a 6-atom Rh cluster on bare α-MoO3(010), lowest form found, unreacted with the surface / rev-vdW-DF2 (remark: the same calculation in r2SCAN+rVV10 missed its lab check; an atom lies within the surface) / energy required to detach a single atom from the cluster onto the bare surface as an isolated adatom: 0.48 eV
gas-phase reaction Hf(iPr)(NMe2)3 → HfH(NMe2)3 + propene / transition-state theory on PBE0-D3(BJ) (remark: not checked against measurements) / log10(k∞/s⁻¹) at 200 °C: -2.8 / log10(k∞/s⁻¹) at 300 °C: 0.0 / log10(k∞/s⁻¹) at 400 °C: 1.9
Ag on Nb's site in amorphous NbN, mean over sites / r2SCAN meta-GGA (remark: a learned potential made the glass) / Bader partial charge of silver: 0.15 e / V$_{Bader}$(Ag): 16.0 Å3 / magnetic moment of the silver atom, m(Ag): 0.0 μ_B / nearest-neighbour distance from Ag: 2.23 Å
low-density a-InGaZnO$_4$ model with ρ = 5.53 g·cm⁻³, O atom (bonded to 2 In and 1 Zn; 2.86 Å from the defect) at an O vacancy (charge +2; the missing O was bonded to 3 In and 1 Ga; nearest metals Ga at 2.1 Å, In at 2.4 Å, In at 2.4 Å, In at 2.6 Å and In at 3.1 Å) / HSE06 on r²SCAN geometries (remark: such values missed their lab check; a learned potential made the glass) / ¹⁷O quadrupolar coupling constant C_Q: 6.70 MHz
methylated amorphous SiO$_2$ with 2.8 Si-CH$_3$/nm² and 1.4 OH/nm² (model of SiOCH), reaction CoCp(CO)2 → Co(C5H5)(CO)* + CO (CoCp(CO)2 = dicarbonyl(cyclopentadienyl)cobalt) at a full inhibitor layer of bis(dimethylamino)dimethylsilane (bound by SiMe2(NMe2)2 + H* → SiC4H12N* + C2H7N; 0.7 per nm²), simulation cell cross-section 1.45 nm² / r²SCAN+rVV10 (remark: one patch of a glass that a learned potential made; the slab may have a lower form) / Bader net atomic charge of the reacting O at the saddle point: -1.65 e / Bader net atomic charge of the reacting Co at the saddle point: 0.77 e / Bader net atomic charge of the reacting C at the saddle point: 1.05 e
SiBrCl$_3$* dissociation into SiCl$_3$* and Br* on the Si-terminated C49-TiSi$_2$(021) surface (a < c < b) / harmonic transition-state theory on rev-vdW-DF2 (remark: this method missed its lab check on barriers; the saddle is mainly another motion than the bond's breaking) / log10 of the forward rate coefficient in s⁻¹ at 200 °C: 7.2 / log10 of the forward rate coefficient in s⁻¹ at 300 °C: 8.1 / log10 of the forward rate coefficient in s⁻¹ at 400 °C: 8.7 / log10 of the reverse rate coefficient in s⁻¹ per surface site at 300 °C, for unit coverages of the reacting species: -3.6 / log10 of the reactive sticking probability at 300 °C: -5.5
H-elimination step cyclo[C(CH$_2$CH$_3$)CH$_2$CH$_2$CH$_2$CH$_2$]* → cyclo[C(CH$_2$CH$_3$)CH$_2$CH$_2$CH$_2$CH]* + H* on an Mo(110) slab / r²SCAN+rVV10//rev-vdW-DF2 (remark: not checked against measurements) / reaction energy relative to isolated adsorbed species, without coadsorbate interactions: -0.91 eV
clean molybdenum (110) versus OH-terminated amorphous SiO$_2$ (4.1 OH/nm²), initial uptake of tricarbonyl(trimethylenemethane)ruthenium after the inhibitor butylphosphonic acid (100 Pa; a layer with a one-molecule gap in each cell wherever it stays), p$_{precursor}$ = 10 Pa / transition-state theory on optB88-vdW//r²SCAN+rVV10 (no better than guessing on published processes) (remark: r2SCAN+rVV10 missed its lab check on sticking probabilities; first steps on ideal surfaces, not a film's selectivity; one patch of a glass that a learned potential made; the reference surface relaxed to a lower form; the slab has a lower form; this approach missed its lab check on selectivity; uptake on Mo(110) may be too low; uptake on SiO2 may be too high) / lg of the substrate-to-substrate uptake rate ratio, Mo(110) divided by SiO$_2$, T = 150 °C: -46.2 / lg of the substrate-to-substrate uptake rate ratio, Mo(110) divided by SiO$_2$, T = 250 °C: -37.6